DFT results

[r2SCAN+rVV10] isolated Ni adatom on Al(111) under 3% biaxial compressive strain: d_min(adatom–Al) at the saddle point of the lowest-energy hopping path = 2.23 angstrom, adatom height at the transition state of the easiest hop, relative to the clean surface's outermost atom = 1.50 angstrom, Bader charge at the transition state of the lowest-barrier hop = -1.75 e, absolute Hirshfeld spin moment of the adatom at the saddle point of the easiest hop = 0.00 Bohr magnetons